Calculated properties

ωB97X-D3(BJ) gives gaseous InCl(NEtMe)⁻ (singlet, anion of: chloro(ethylmethylamido)indium) an In–Cl separation of 2.569 angstrom, an In–N separation of 2.141 angstrom and a Cl–In–N angle of 95 degrees.